First-principles data

| Formula | Space group | Theory | Result |
|---|---|---|---|
| SrP5 | P21/m | DFT (r2SCAN) | imaginary dielectric function ε_2 (interband only) at 3 eV 6.3; imaginary dielectric function ε_2 (interband only) at 5 eV 11 |
| Ti3Ru2Au | P4/mmm | DFT (r2SCAN) | imaginary dielectric function ε_2 (interband only) at 3 eV 25; imaginary dielectric function ε_2 (interband only) at 5 eV 12 |
| MoZn3 | P63/mmc | DFT (r2SCAN) | imaginary dielectric function ε_2 (interband only) at 0.5 eV 20; imaginary dielectric function ε_2 (interband only) at 0.75 eV 26; imaginary dielectric function ε_2 (interband only) at 1 eV 32; imaginary dielectric function ε_2 (interband only) at 1.25 eV 24; imaginary dielectric function ε_2 (interband only) at 1.5 eV 18; imaginary dielectric function ε_2 (interband only) at 2 eV 20 |
| BaMgAl | I4/mmm | DFT (r2SCAN) | imaginary dielectric function ε_2 (interband only) at 3 eV 8.9; imaginary dielectric function ε_2 (interband only) at 5 eV 3.6 |
| YbPdSn | P-62m | DFT (r2SCAN) | imaginary dielectric function ε_2 (interband only) at 0.5 eV 67; imaginary dielectric function ε_2 (interband only) at 0.75 eV 43; imaginary dielectric function ε_2 (interband only) at 1 eV 19; imaginary dielectric function ε_2 (interband only) at 1.25 eV 22; imaginary dielectric function ε_2 (interband only) at 1.5 eV 23; imaginary dielectric function ε_2 (interband only) at 2 eV 21 |
| Y3Mg7 | C2/m | DFT (r2SCAN) | imaginary dielectric function ε_2 (interband only) at 3 eV 9.4; imaginary dielectric function ε_2 (interband only) at 5 eV 5.0 |
| SrNi6Ga12 | R-3m | DFT (r2SCAN) | imaginary dielectric function ε_2 (interband only) at 3 eV 18; imaginary dielectric function ε_2 (interband only) at 5 eV 8.3 |
| Sr3Ag2Al7 | R-3m | DFT (r2SCAN) | imaginary dielectric function ε_2 (interband only) at 3 eV 12; imaginary dielectric function ε_2 (interband only) at 5 eV 4.0 |
| NdPtSn | Pnma | DFT (r2SCAN) | imaginary dielectric function ε_2 (interband only) at 0.5 eV 40; imaginary dielectric function ε_2 (interband only) at 0.75 eV 27; imaginary dielectric function ε_2 (interband only) at 1 eV 25; imaginary dielectric function ε_2 (interband only) at 1.25 eV 24; imaginary dielectric function ε_2 (interband only) at 1.5 eV 18; imaginary dielectric function ε_2 (interband only) at 2 eV 12 |
| TiCuSn | P63/mmc | DFT (r2SCAN) | imaginary dielectric function ε_2 (interband only) at 3 eV 16; imaginary dielectric function ε_2 (interband only) at 5 eV 14 |
| CaLaPd5Ge2 | P4/mmm | DFT (r2SCAN) | imaginary dielectric function ε_2 (interband only) at 3 eV 8.9; imaginary dielectric function ε_2 (interband only) at 5 eV 7.1 |
| La8AgIn2 | Immm | DFT (r2SCAN) | imaginary dielectric function ε_2 (interband only) at 0.5 eV 91; imaginary dielectric function ε_2 (interband only) at 0.75 eV 59; imaginary dielectric function ε_2 (interband only) at 1 eV 45; imaginary dielectric function ε_2 (interband only) at 1.25 eV 36; imaginary dielectric function ε_2 (interband only) at 1.5 eV 31; imaginary dielectric function ε_2 (interband only) at 2 eV 22 |
| Sc2Pd3Zn | P-3m1 | DFT (r2SCAN) | imaginary dielectric function ε_2 (interband only) at 0.5 eV 112; imaginary dielectric function ε_2 (interband only) at 0.75 eV 37; imaginary dielectric function ε_2 (interband only) at 1 eV 19; imaginary dielectric function ε_2 (interband only) at 1.25 eV 14; imaginary dielectric function ε_2 (interband only) at 1.5 eV 8.3; imaginary dielectric function ε_2 (interband only) at 2 eV 5.4 |
| PtAg2Au9 | P4/mmm | DFT (r2SCAN) | imaginary dielectric function ε_2 (interband only) at 0.5 eV 65; imaginary dielectric function ε_2 (interband only) at 0.75 eV 32; imaginary dielectric function ε_2 (interband only) at 1 eV 13; imaginary dielectric function ε_2 (interband only) at 1.25 eV 8.4; imaginary dielectric function ε_2 (interband only) at 1.5 eV 7.9; imaginary dielectric function ε_2 (interband only) at 2 eV 7.6 |
| Lu3Pd5 | Cmcm | DFT (r2SCAN) | imaginary dielectric function ε_2 (interband only) at 3 eV 11; imaginary dielectric function ε_2 (interband only) at 5 eV 7.6 |
| Sr2CaSn9 | P4/mmm | DFT (r2SCAN) | imaginary dielectric function ε_2 (interband only) at 0.5 eV 185; imaginary dielectric function ε_2 (interband only) at 0.75 eV 124; imaginary dielectric function ε_2 (interband only) at 1 eV 86; imaginary dielectric function ε_2 (interband only) at 1.25 eV 47; imaginary dielectric function ε_2 (interband only) at 1.5 eV 38; imaginary dielectric function ε_2 (interband only) at 2 eV 18 |